DFT results

Within PBEsol, orthorhombic TeMoO$_{6}$ (space group Pmm2, no. 25) is found to have an average volume per atom of 14 A^3/atom.

Within r²SCAN, tetragonal ordered Sn$_{0.25}$Si$_{0.25}$Ge$_{0.5}$ (space group P$\bar{4}$m2, no. 115) (uniaxially strained by +1.2% along [001]) is found to have an average volume per atom of 25 A^3/atom.

Within PBEsol, rhombohedral NbAg (space group R$\bar{3}$m, no. 166) is found to have an average volume per atom of 17 A^3/atom.

hexagonal PtSSe (space group P$\bar{6}$m2, no. 187) was studied in LDA, where its average volume per atom equals 18 A^3/atom.

Within PBE, rhombohedral Li$_{2}$TaNbO$_{6}$ (space group R3, no. 146) (uniaxially strained by -1% along [0001]) is found to have an average volume per atom of 11 A^3/atom.

Within PBEsol, tetragonal Sr$_{2}$ZrTiO$_{6}$ (space group P4mm, no. 99) is found to have an average volume per atom of 13 A^3/atom.

rhombohedral Co$_{3}$NiGe$_{4}$ (space group R3, no. 146) (biaxially strained by -0.8% in the (0001) plane) was studied in LDA, where its average volume per atom equals 12 A^3/atom.

Within PET-OMat-S (machine-learned potential), rhombohedral V$_{2}$CO (space group R$\bar{3}$m, no. 166) (under an applied pressure of 6 GPa) is found to have an average volume per atom of 10 A^3/atom.